First-principles data

r²SCAN predicts that NaIO3 [Pnma] has a density of 4.45 g/cm^3, an energy relative to competing phases of -95 meV atom⁻¹ and a cohesive energy per atom of 3.13 eV atom⁻¹. Experiment gives NaIO3 (Pnma) a density of 4.277 g/cm³ (orthorhombic, 290.65 K). r²SCAN gives the (015) face of Mn4Sc3Ge4 [Immm] a surface energy of 1.5 J/m2. HSE06 gives Al2MgGeN4 [Pmn21] a calculated band gap Eg of 4.9 eV. r²SCAN predicts that Ni5P4 [P63mc] has an E_form of -0.5 eV atom⁻¹. r²SCAN predicts that AlPO4 [P21] has a shear modulus of elasticity of 20 GPa and an elastic modulus of 44 GPa. As measured, AlPO4 (α-quartz type, P3121) has a shear modulus of 33.02 GPa (298 K, Hill average from single-crystal constants, ultrasonic pulse). HSE06 predicts that cubic double perovskite NbAlSr2O6 has a calculated direct gap Eg^dir of 4.52 eV. r²SCAN predicts that CuFe2Ge2 [Pmma] has an E_form of 0.0 eV atom⁻¹. DFT (HSE06) gives VSnO4 [I41md] (start: HSE06) a HSE06 starting-point band gap for G0W0 of 2.79 eV. r²SCAN gives MoSi2-type ZnTi2 a volume per atom of 16 Å³ per atom. r²SCAN predicts that the (100) face of Al8Fe5 [I-43m] has an electron work function of 4.1 eV. r²SCAN gives Ti5Co [Cmcm] a volume per atom of 16 Å³ per atom. r2SCAN+rVV10 predicts that SeS7 [C2/c] has a density of 2.46 g/cm^3, an energy relative to competing phases of 11 meV atom⁻¹ and a cohesive energy per atom of 3.00 eV atom⁻¹.